Relaxed structures from a DFT study of Mo(C6H6)2 adsorbed on α-cristobalite SiO2(101) with 2.4 OSiMe3 and 2.4 OH per nm²

They can include metastable forms and reference structures, such as a clean host or a free molecule. Learned potentials proposed many of the starting structures, and made any amorphous part.

A slab (C24H60MoO64Si36), relaxed in r2SCAN+rVV10 with the first 40 atoms held:
185
Lattice="12.8567 0 0 -2.0524 12.6918 0 0 0 33" pbc="T T F"
H 7.08 2.814 5
H 3.353 5.987 5
H -0.375 9.16 5
H 8.755 12.333 5
H 1.73 0.184 5.474
H 10.859 3.357 5.474
H 7.132 6.53 5.474
H 3.405 9.703 5.474
O 5.86 1.102 6.332
O 2.133 4.275 6.332
O 11.262 7.448 6.332
O 7.535 10.621 6.332
Si 6.589 2.542 6.355
Si 2.862 5.715 6.355
Si -0.866 8.888 6.355
Si 8.264 12.061 6.355
Si 2.254 0.294 6.843
O 9.267 0.518 6.773
Si 11.383 3.467 6.843
O 5.539 3.691 6.773
Si 7.656 6.64 6.843
O 1.812 6.864 6.773
Si 3.929 9.813 6.843
O 10.941 10.037 6.773
O 0 2.816 6.898
O 9.129 5.989 6.898
O 5.402 9.162 6.898
O 1.675 12.335 6.898
Si 5.232 0.017 7.345
O 2.383 1.84 7.29
Si 1.505 3.19 7.345
O 11.512 5.013 7.29
Si 10.634 6.363 7.345
O 7.785 8.186 7.29
Si 6.907 9.536 7.345
O 4.058 11.358 7.29
O 7.806 2.577 7.414
O 4.078 5.75 7.414
O 0.351 8.923 7.414
O 9.48 12.096 7.414
Si 9.103 1.721 7.836
Si 5.377 4.892 7.845
Si 1.648 8.069 7.839
O 10.41 2.671 7.866
O 6.681 5.845 7.866
O 2.957 9.015 7.865
Si 10.778 11.235 7.855
O -0.774 12.191 7.865
O 5.281 0.637 8.834
O 10.668 7.006 8.826
O 6.941 10.152 8.845
O 1.518 3.793 8.855
O 8.884 1.116 9.31
O 5.183 4.294 9.33
O 1.429 7.486 9.323
O 10.591 10.638 9.345
O 9.621 5.07 10.221
O 2.112 11.414 10.235
Si 4.834 0.191 10.317
O 0.478 1.896 10.328
Si 10.251 6.558 10.318
O 5.875 8.228 10.255
Si 6.508 9.713 10.338
Si 1.125 3.376 10.37
O 11.094 0.562 10.661
O 7.385 3.771 10.721
O 3.635 6.932 10.661
Si 9.598 1.154 10.753
Si 5.873 4.326 10.791
Si 2.142 7.531 10.768
O -0.109 10.091 10.796
Si -1.617 10.667 10.83
O 3.729 1.225 10.874
O 9.137 7.565 10.912
O 5.396 10.728 10.927
O 0.032 4.391 10.999
O 6.106 0.238 11.307
Si 12.545 0.876 11.307
O 9.693 2.667 11.322
O 2.421 3.433 11.333
Si 8.884 4.062 11.254
O 11.542 6.615 11.279
Si 5.104 7.225 11.265
O 7.767 9.758 11.342
Si 1.393 10.425 11.303
O 5.921 5.837 11.378
O 2.222 9.036 11.363
O -1.549 12.179 11.406
O 8.718 0.244 11.743
Si 3.652 2.515 11.845
O 5.013 3.385 11.773
O 1.285 6.611 11.767
O 10.343 9.751 11.81
Si 5.308 12.063 11.842
Si -0.081 5.755 11.868
Si 8.997 8.858 11.881
O 12.431 1.457 12.818
O 8.923 4.66 12.76
O 5.04 7.826 12.771
O 1.438 11.055 12.797
H 12.111 2.355 12.94
H 8.464 5.487 12.934
H 4.637 8.69 12.9
H 1.094 11.944 12.934
O 3.437 1.996 13.35
O -0.317 5.443 13.427
O 8.726 8.362 13.379
O 5.112 11.675 13.388
H -0.022 8.539 13.466
H 7.675 2.103 13.671
H 11.153 8.221 13.892
H 5.985 1.723 14.009
H 3.964 4.982 14.135
H 1.041 3.731 14.297
H 6.877 6.003 14.314
C -0.679 8.166 14.257
H 6.302 9.783 14.297
H 9.857 0.466 14.405
C 7 1.654 14.405
H 2.264 6.862 14.475
H 5.322 3.997 14.678
Si 3.229 2.709 14.846
Si -0.158 6.45 14.753
Si 5.434 12.582 14.755
H 0.877 2.093 14.94
C 4.28 4.25 14.882
Si 8.057 8.105 14.873
C 1.42 3.034 15.045
H 8.459 5.614 15.032
C 7.617 6.306 15.062
H -0.584 8.859 15.098
C 6.496 9.089 15.114
H 7.674 11.526 15.059
C 7.26 12.534 15.119
H 5.635 8.423 15.194
H 7.055 2.267 15.309
C 1.616 6.562 15.303
H 2 5.63 15.713
H 10.041 12.333 15.672
H 10.598 5.619 15.773
H 3.367 11.758 15.809
H 4.238 4.739 15.859
H 3.299 0.53 16.007
H 1.197 3.432 16.038
H 7.131 6.182 16.035
H 6.561 9.669 16.036
H 9.525 0.218 16.124
C 11.644 5.678 16.077
H 1.702 7.33 16.078
H 10.219 8.055 16.123
H 9.518 9.679 16.136
C 4.413 11.829 16.116
H 4.849 1.367 16.175
C 3.77 1.506 16.151
C 9.284 8.611 16.178
H 11.991 4.659 16.269
H 4.754 10.823 16.36
H 11.252 1.851 16.472
C 12.526 0.094 16.556
H -0.987 11.164 16.918
C 12.045 1.347 17.012
H 11.695 6.233 17.017
H 4.452 12.428 17.029
H 3.451 1.869 17.132
H 8.837 8.414 17.157
C -1.344 12.129 17.259
H 7.68 10.593 17.809
C -0.243 1.949 18.162
C 1.272 0.034 18.414
H 8.831 0.125 18.504
H 12.241 2.905 18.513
C 8.092 11.096 18.676
Mo 9.83 12.567 18.741
C 0.801 1.294 18.861
H 0.011 12.22 18.955
H 9.548 9.54 19.101
C 7.583 12.359 19.068
C 9.148 10.499 19.408
H 1.225 1.747 19.75
C 10.188 0.338 20.186
H 9.809 1.311 20.476
C 9.695 11.167 20.531
C 9.192 12.434 20.918
H 10.513 10.718 21.082
H 11.674 0.259 21.768

A slab (C24H60MoO64Si36), relaxed in r2SCAN+rVV10 with the first 40 atoms held:
185
Lattice="12.8567 0 0 -2.0524 12.6918 0 0 0 33" pbc="T T F"
H 7.08 2.814 5
H 3.353 5.987 5
H -0.375 9.16 5
H 8.755 12.333 5
H 1.73 0.184 5.474
H 10.859 3.357 5.474
H 7.132 6.53 5.474
H 3.405 9.703 5.474
O 5.86 1.102 6.332
O 2.133 4.275 6.332
O 11.262 7.448 6.332
O 7.535 10.621 6.332
Si 6.589 2.542 6.355
Si 2.862 5.715 6.355
Si -0.866 8.888 6.355
Si 8.264 12.061 6.355
Si 2.254 0.294 6.843
O 9.267 0.518 6.773
Si 11.383 3.467 6.843
O 5.539 3.691 6.773
Si 7.656 6.64 6.843
O 1.812 6.864 6.773
Si 3.929 9.813 6.843
O 10.941 10.037 6.773
O 0 2.816 6.898
O 9.129 5.989 6.898
O 5.402 9.162 6.898
O 1.675 12.335 6.898
Si 5.232 0.017 7.345
O 2.383 1.84 7.29
Si 1.505 3.19 7.345
O 11.512 5.013 7.29
Si 10.634 6.363 7.345
O 7.785 8.186 7.29
Si 6.907 9.536 7.345
O 4.058 11.358 7.29
O 7.806 2.577 7.414
O 4.078 5.75 7.414
O 0.351 8.923 7.414
O 9.48 12.096 7.414
Si 9.104 1.722 7.836
Si 5.377 4.892 7.845
Si 1.649 8.069 7.839
O 10.41 2.672 7.866
O 6.682 5.844 7.866
O 2.957 9.016 7.865
Si 10.778 11.235 7.854
O -0.774 12.19 7.865
O 5.277 0.634 8.838
O 10.669 6.991 8.834
O 6.942 10.152 8.843
O 1.514 3.803 8.852
O 8.887 1.122 9.311
O 5.176 4.294 9.329
O 1.436 7.483 9.323
O 10.589 10.64 9.344
O 5.904 8.202 10.248
O 2.119 11.395 10.224
Si 4.841 0.172 10.321
O 0.485 1.887 10.299
O 9.624 5.059 10.25
Si 10.257 6.546 10.329
Si 6.516 9.696 10.332
Si 1.125 3.368 10.362
O 11.099 0.571 10.665
O 7.38 3.758 10.706
O 3.648 6.937 10.665
Si 9.597 1.146 10.757
Si 5.869 4.314 10.789
Si 2.15 7.522 10.768
O -0.108 10.088 10.784
Si -1.614 10.67 10.825
O 3.735 1.194 10.903
O 9.151 7.562 10.922
O 5.389 10.691 10.925
O 0.031 4.368 11.016
O 6.115 0.205 11.308
Si 12.556 0.88 11.297
O 2.427 3.419 11.316
Si 8.868 4.051 11.269
O 11.552 6.599 11.287
Si 5.12 7.218 11.268
O 7.779 9.759 11.33
Si 1.392 10.416 11.296
O 9.673 2.653 11.351
O 5.919 5.819 11.389
O 2.214 9.024 11.372
O -1.539 12.183 11.401
O 8.727 0.205 11.723
Si 3.648 2.503 11.848
O 5.012 3.366 11.768
O 1.3 6.583 11.757
O 10.35 9.757 11.81
Si 5.317 12.027 11.839
Si -0.071 5.738 11.876
Si 9.005 8.863 11.88
O 12.467 1.484 12.8
O 8.866 4.651 12.776
O 5.068 7.83 12.769
O 1.432 11.058 12.785
H 12.069 2.352 12.915
H 8.42 5.49 12.926
H 4.696 8.708 12.896
H 1.071 11.941 12.913
H -0.004 8.525 13.342
O 3.408 2.017 13.363
O -0.294 5.444 13.444
O 8.72 8.375 13.376
O 5.15 11.636 13.389
H 7.62 2.064 13.471
H 5.939 1.647 13.811
H 11.191 8.239 13.85
H 3.906 5.03 14.051
C 6.949 1.647 14.226
C -0.629 8.195 14.177
H 9.884 0.363 14.29
H 0.978 3.679 14.404
H 2.323 6.893 14.407
H 6.349 9.855 14.406
H 5.297 4.064 14.541
H 7.042 6.047 14.644
Si -0.102 6.501 14.729
Si 5.432 12.625 14.715
Si 3.246 2.757 14.849
C 4.266 4.319 14.799
Si 8.155 8.222 14.925
H 8.758 5.8 15.02
H -0.495 8.927 14.977
H 0.914 2.064 15.107
H 6.971 2.321 15.083
C 1.433 3.025 15.148
C 7.25 12.646 15.121
C 7.883 6.41 15.244
C 1.681 6.617 15.247
H 5.706 8.398 15.155
C 6.537 9.104 15.173
H 7.644 11.656 15.355
H 2.062 5.692 15.677
H 4.274 4.835 15.763
H 9.718 9.951 15.757
H 3.375 11.835 15.823
H 10.674 5.78 15.899
H 9.468 0.595 15.992
H 1.777 7.402 16.004
H 3.443 0.616 16.073
H 1.263 3.46 16.136
H 8.899 3.798 16.137
C 11.739 5.818 16.131
H 10.329 8.346 16.15
C 9.424 8.949 16.082
H 6.538 9.609 16.141
C 4.425 11.921 16.109
H 4.96 1.518 16.17
C 3.876 1.614 16.171
H 7.628 6.233 16.294
H 12.059 4.802 16.375
H 4.777 10.925 16.378
H 6.489 3.892 16.801
C 8.566 3.301 17.041
H -0.992 6.43 17.029
H 4.487 12.556 16.997
H 9.001 9.039 17.087
H 3.578 2.001 17.15
C 7.199 3.348 17.413
H 10.545 2.583 17.572
C 9.497 2.606 17.852
H 9.479 6.771 17.996
C 6.761 2.692 18.591
H 7.074 6.855 18.685
H 5.717 2.732 18.878
C 9.159 6.282 18.908
C 9.062 1.954 19.032
Mo 8.429 4.138 19.151
C 7.797 6.325 19.296
C 7.694 1.996 19.401
H 11.138 5.536 19.396
H 9.776 1.433 19.658
C 10.1 5.581 19.702
H 7.362 1.505 20.308
C 7.374 5.663 20.475
H 6.33 5.685 20.765
C 9.679 4.924 20.885
C 8.316 4.963 21.27
H 10.397 4.379 21.486
H 7.993 4.449 22.167
